An O atom (neighbours Zn at 1.88 Å (which has 4 O), Zn at 1.89 Å (3 O), In at 2.18 Å (6 O); 2.64 Å from the defect) at interstitial H (charge -1; as H on metal; nearest metals Ga at 1.6 Å, Zn at 1.8 Å, Zn at 2.9 Å, Zn at 3.2 Å and Zn at 3.3 Å) in amorphous InGaZnO4 was studied in r2SCAN meta-GGA (remark: such values missed their lab check; a learned potential made the glass; the structure isn't a minimum in HSE06; usually not the lowest form at this charge), where its C_Q (e²qQ/h) of ¹⁷O equals 4.16 MHz and its electric field gradient asymmetry parameter equals 0.14.